r²SCAN on HSE06 geometries gives rhenium on the aluminum site in sapphire (Al₂O₃) (charge -1, spin 1/2, about C1 symmetry) an integrated spin density summed over all Al sites of 0.02 electrons, an integrated spin density summed over all O sites of 0.21 electrons and an integrated spin density summed over all Re sites of 0.77 electrons.